DFT results

Q: What does r2SCAN+U shifted to the HSE06 gap give for FeAlO(PO4) (space group P21/c)?
A: The onset of direct absorption at 1 per μm is 4.54 eV, the calculated onset above band gap is 0.60 eV, the onset of direct absorption at 10 per μm is 6.95 eV, the direct absorption at 589 nm is 0.00 per μm and the efficiency of an ideal solar cell 0.5 μm thick by direct absorption is 0.0 %.